With HSE06 on r2SCAN geometries, we obtain for a Ga atom (bonded to 4 O; 3.01 Å from the defect) at an O vacancy holding two H (charge 0; as two H on metals; the missing O was bonded to 1 In and 2 Ga; nearest metals Ga at 2.0 Å, In at 2.0 Å, Ga at 2.4 Å, Ga at 3.0 Å and Ga at 3.2 Å) in amorphous indium-gallium oxide (1:5 In:Ga) (remark: such values missed their lab check; a learned potential made the glass; the sign means little, as η is near 1) a ⁷¹Ga quadrupolar coupling constant C_Q of -16.3 MHz.
Calculations on a Ga atom (neighbours O at 1.87, 1.90, 1.98, 2.00 and 2.09 Å; nearest metal In at 3.08 Å; 2.7 Å from the defect) at interstitial H (charge +1; as a hydroxyl; nearest metals Ga at 2.3 Å, In at 2.4 Å, In at 2.6 Å, Ga at 2.7 Å and In at 2.9 Å) in amorphous In-Ga oxide (In:Ga = 1:2) with LAK on r2SCAN geometries (remark: such values missed their lab check; a learned potential made the glass) yield a ⁷¹Ga quadrupolar coupling constant C_Q of 12.4 MHz and an electric field gradient asymmetry parameter of 0.52.
With HSE06 on r2SCAN geometries, we obtain for a Ga atom (bonded to 5 O; 3.36 Å from the defect) at interstitial H (charge -1; as a hydroxyl; nearest metals Ga at 2.5 Å, Ga at 2.5 Å, Ga at 2.8 Å, Ga at 2.9 Å and Ga at 3.1 Å) in Ga$_{2}$O$_{3}$ in the amorphous phase (remark: such values missed their lab check; a learned potential made the glass; metals trap two of the electrons) a ⁷¹Ga quadrupolar coupling constant C_Q of 16.4 MHz.
Calculations on a Ga atom (bonded to 4 O; 3.45 Å from the defect) at an O vacancy holding one H (charge +1; as H on metal; the missing O was bonded to 2 In and 2 Ga; nearest metals Ga at 1.8 Å, Ga at 2.6 Å, In at 2.7 Å, Ga at 3.5 Å and Ga at 3.5 Å) in amorphous In-Ga oxide (In:Ga = 2:1) with LAK on r2SCAN geometries (remark: such values missed their lab check; a learned potential made the glass; includes a lasting rearrangement of the glass) yield a ⁷¹Ga quadrupolar coupling constant C_Q of 14.7 MHz.
With r2SCAN with semicore states, we obtain for a Ga atom (bonded to 5 O at 1.88 to 2.06 Å) in amorphous gallium-zinc oxide (5:1 Ga:Zn) (non-defective cell, melt-quench realization 6) (remark: such values missed their lab check; a learned potential made the glass) a ⁷¹Ga quadrupolar coupling constant C_Q of -6.2 MHz.
With LAK on r2SCAN geometries, we obtain for a Ga atom (bonded to 4 O; 3.51 Å from the defect) at interstitial H (charge -1; as a hydroxyl; nearest metals Ga at 2.5 Å, Zn at 2.6 Å, Ga at 2.7 Å, Zn at 2.7 Å and Zn at 2.7 Å) in amorphous gallium-zinc oxide (1:2 Ga:Zn) (remark: such values missed their lab check; a learned potential made the glass; metals trap two of the electrons, and in HSE06 such forms are almost never as stable as charge +1) a ⁷¹Ga quadrupolar coupling constant C_Q of 10.5 MHz.
Calculations on a Ga atom (bonded to 5 O; 3.73 Å from the defect) at an O vacancy (charge +2; the missing O was bonded to 3 Ga; nearest metals Ga at 2.4 Å, Ga at 2.7 Å, Ga at 2.9 Å, Ga at 3.3 Å and Ga at 3.5 Å) in a-In–Ga–Zn–O with cation ratio In:Ga:Zn = 1:4:1 with LAK on r2SCAN geometries (remark: such values missed their lab check; a learned potential made the glass) yield a ⁷¹Ga quadrupolar coupling constant C_Q of -10.5 MHz.
With r²SCAN, we obtain for a Ga atom (bonded to 4 O; 3.75 Å from the defect) at an O vacancy holding two H (charge 0; as two H on metals; the missing O was bonded to 3 In; nearest metals In at 1.9 Å, In at 2.1 Å, In at 2.3 Å, In at 3.1 Å and Ga at 3.4 Å) in a-In–Ga–Zn–O with cation ratio In:Ga:Zn = 2:1:1 (remark: such values missed their lab check; a learned potential made the glass) a ⁷¹Ga quadrupolar coupling constant C_Q of 11.5 MHz and an electric field gradient asymmetry parameter of 0.40.
Calculations on a Ga atom (bonded to 4 O; 2.93 Å from the defect) at an O vacancy holding two H (charge +2; as one H on metal and a hydroxyl; the missing O was bonded to 1 In, 1 Ga and 1 Zn; nearest metals Ga at 1.7 Å, In at 2.3 Å, Zn at 2.4 Å, In at 3.3 Å and Zn at 3.4 Å) in a-In–Ga–Zn–O with cation ratio In:Ga:Zn = 2:1:2 with LAK on r2SCAN geometries (remark: such values missed their lab check; a learned potential made the glass; the sign means little, as η is near 1) yield a ⁷¹Ga quadrupolar coupling constant C_Q of 12.2 MHz.
With r²SCAN, we obtain for a Ga atom (bonded to 4 O; 3.26 Å from the defect) at an O vacancy (charge 0; the missing O was bonded to 1 In and 2 Ga; nearest metals Ga at 1.5 Å, In at 1.6 Å, Ga at 2.6 Å, Ga at 3.3 Å and In at 3.4 Å) in amorphous indium-gallium oxide (1:1 In:Ga) (remark: such values missed their lab check; a learned potential made the glass) a ⁷¹Ga quadrupolar coupling constant C_Q of 16.4 MHz and an electric field gradient asymmetry parameter of 0.61.
With HSE06 on r2SCAN geometries, we obtain for a Ga atom (bonded to 4 O; 3.98 Å from the defect) at interstitial H (charge +1; as a hydroxyl; nearest metals Zn at 2.3 Å, Ga at 2.4 Å, Zn at 2.8 Å, Ga at 3.0 Å and Ga at 3.1 Å) in amorphous gallium-zinc oxide (2:1 Ga:Zn) (remark: such values missed their lab check; a learned potential made the glass) a ⁷¹Ga quadrupolar coupling constant C_Q of 15.5 MHz.
Calculations on a Ga atom (neighbours O at 1.87, 1.88 and 1.93 Å; H at 1.53 Å; nearest metal Ga at 3.02 Å; 1.53 Å from the defect) at an O vacancy with one H 3.0 Å away (charge -1; as H on metal; the missing O was bonded to 2 Ga and 1 Zn; the metals nearest to the vacant site are Zn at 1.8 Å, In at 2.0 Å, In at 2.5 Å, Ga at 3.3 Å and Ga at 3.5 Å) in amorphous In-Ga-Zn oxide (In:Ga:Zn = 2:3:1) with LAK on r2SCAN geometries (remark: such values missed their lab check; a learned potential made the glass; metals trap two of the electrons, and in HSE06 such forms are almost never as stable as charge +1; includes a lasting rearrangement of the glass) yield a ⁷¹Ga quadrupolar coupling constant C_Q of -28.8 MHz and an electric field gradient asymmetry parameter of 0.63.
Calculations on a Ga atom (with a share of the trapped electrons; neighbours O at 1.91, 1.92 and 2.05 Å; nearest metal Zn at 2.42 Å; 4.29 Å from the defect) at interstitial H (charge -1; as a hydroxyl; nearest metals Zn at 2.4 Å, Zn at 2.5 Å, Ga at 2.6 Å, Ga at 2.7 Å and Zn at 2.7 Å) in amorphous gallium-zinc oxide (1:1 Ga:Zn) with r²SCAN (remark: such values missed their lab check; a learned potential made the glass; metals trap two of the electrons; includes a lasting rearrangement of the glass) yield a ⁷¹Ga quadrupolar coupling constant C_Q of -24.6 MHz and an electric field gradient asymmetry parameter of 0.67.
Calculations on a Ga atom (bonded to 4 O at 1.82 to 1.85 Å) in a-In–Ga–Zn–O with cation ratio In:Ga:Zn = 1:2:1 (non-defective cell, melt-quench realization 8) with r2SCAN with semicore states (remark: such values missed their lab check; a learned potential made the glass) yield a ⁷¹Ga quadrupolar coupling constant C_Q of 14.6 MHz.
With HSE06 on r2SCAN geometries, we obtain for a Ga atom (bonded to 4 O; 3.46 Å from the defect) at an O vacancy holding two H (charge 0; as two H on metals; the missing O was bonded to 3 In and 1 Ga; nearest metals In at 2.1 Å, Ga at 2.2 Å, In at 2.4 Å, In at 2.4 Å and Ga at 3.7 Å) in amorphous In-Ga-Zn oxide (In:Ga:Zn = 3:2:1) (remark: such values missed their lab check; a learned potential made the glass) a ⁷¹Ga quadrupolar coupling constant C_Q of -11.9 MHz.
Calculations on a Ga atom (bonded to 4 O; to 5 O without the defect; 2.00 Å from the defect) at an O vacancy (charge 0; the missing O was bonded to 1 In, 1 Ga and 2 Zn; nearest metals In at 1.5 Å, Zn at 1.8 Å, Ga at 2.0 Å, Zn at 2.5 Å and Ga at 3.6 Å) in a-In–Ga–Zn–O with cation ratio In:Ga:Zn = 1:3:2 with HSE06 on r2SCAN geometries (remark: such values missed their lab check; a learned potential made the glass) yield a ⁷¹Ga quadrupolar coupling constant C_Q of 18.5 MHz.
Calculations on a Ga atom (bonded to 4 O; 3.22 Å from the defect) at two interstitial H from a split H2 (charge 0; as one H on metal and a hydroxyl; the metals nearest to either H are Zn at 1.6 Å, Zn at 2.5 Å, In at 2.6 Å, In at 2.6 Å and In at 2.8 Å) in amorphous In-Ga-Zn oxide (In:Ga:Zn = 1:1:2) with LAK on r2SCAN geometries (remark: such values missed their lab check; a learned potential made the glass) yield a ⁷¹Ga quadrupolar coupling constant C_Q of 25.2 MHz.
With HSE06 on r2SCAN geometries, we obtain for a Ga atom (bonded to 4 O and 1 H; to 4 O without the defect; 1.78 Å from the defect) at interstitial H (charge -1; as H on metal; nearest metals Zn at 1.7 Å, Ga at 1.8 Å, Zn at 2.2 Å, Zn at 3.0 Å and Zn at 3.1 Å) in amorphous gallium-zinc oxide (1:5 Ga:Zn) (remark: such values missed their lab check; a learned potential made the glass; usually not the lowest form at this charge; the sign means little, as η is near 1) a ⁷¹Ga quadrupolar coupling constant C_Q of 6.8 MHz.